Calculated properties

1. (001) BaSe3 surface in #63, 8.8 Å film: vdW-DF3-opt1 electron affinity (EA) 3.85 eV
2. Co2AlGe in #225: HSE06 DOS within ~0.4 eV of E_F 0.228 states/eV per atom, spin polarisation in the vicinity of the Fermi level 5.29 %, maximum spin magnetic moment on a single atom 1.008 Bohr magnetons
3. Hf2NiAsP in P63/mmc, (10-10) surface, 6.5 Å film: MACE-MPA-0 (machine-learned potential) surface formation energy 1.78 J/m²
4. SrSnF6 in #148, neutral Sn-on-Sr antisite defect (Sn_Sr), 32-atom cell: r2SCAN mean outward NN displacement Δr around the defect -0.022 angstrom, largest displacement of a host atom 0.039 angstrom
5. (100) ordered Mg0.2Zn0.8Se surface in #82, 4.5 Å film: HSE06 surface formation energy 0.56 J/m²
6. In2Ga3PAs4 in #44: PBEsol (remark: doubtful: the gap is so narrow that the bands may be crossed or inverted) computed smallest valence-to-conduction band gap at the same k-point 0.136 eV
7. Hf3Ti3C2N4 in P3m1: r2SCAN DOS within ~0.4 eV of E_F 0.312 states/eV per atom
8. MoNi2Zn, (110) film, about 7 Å thick, with Ti for the outermost Mo: r2SCAN DOS within ~0.2 eV of E_F 0.772 states/eV per atom